Simulation summary

Al11NiTi4 (P4mm, No. 99), neutral Ti vacancy (site 3 of 4), 32-atom supercell, elemental reference states by PBE → formation energy 1.3 eV
awaruite (FeNi3), (111) surface, 8.2 Å thick film by LDA (remark: doubtful) → near-Fermi-level density of states (DOS, window half-width ≈ 0.2 eV) 0.933 states/eV per atom, electron spin polarization in an energy window around EF -66.22 %